DFT results

## complex of SiH₂(OCH₃)₂ with AlH₂(CH₃O) formed when SiH(OCH₃)₃ and AlH₃ exchange ligands in the gas phase, multiplicity = 1
ωB97X-D3(BJ) results
distance between the Al and O atoms that become bonded in the reaction: 1.80 Å
Al–O Mayer BO (bond made in the reaction): 0.72

## intermediate of the gas-phase ligand exchange Rh(C2H4)2(acac) + AlCl3 → Rh(C2H4)2Cl + Al(acac)Cl2, singlet, with both the old and the new bonds; acac: acetylacetonate
ωB97X-D3(BJ) results
distance between the Al and O atoms that become bonded in the reaction: 1.88 Å
Al–O Mayer BO (bond made in the reaction): 1.18

## transition state of the gas-phase ligand exchange Rh(acac)(cod) + Al(CH3)2Cl → Rh(cod)Cl + Al(acac)(CH3)2, singlet path, step 1 of 2; acac: acetylacetonate, cod: 1,5-cyclooctadiene
ωB97X-D3(BJ) results
distance between the Al and O atoms that become bonded in the reaction: 1.81 Å
Al–O Mayer BO (bond made in the reaction): 0.73

## reactant complex of the gas-phase ligand exchange Cu(dmap)2 + Al(CH3)2Cl → Cu(dmap)Cl + Al(dmap)(CH3)2, doublet; dmap: 1-dimethylamino-2-propoxide
ωB97X-D3(BJ) results
distance between the Al and O atoms that become bonded in the reaction: 1.84 Å
Al–O Mayer BO (bond made in the reaction): 0.61

## product complex of the gas-phase ligand exchange MoO2(acac)2 + AlCl3 → MoO2(acac)Cl + Al(acac)Cl2, singlet; acac: acetylacetonate
ωB97X-D3(BJ) results
distance between the Al and O atoms that become bonded in the reaction: 1.81 Å
Al–O Mayer BO (bond made in the reaction): 1.51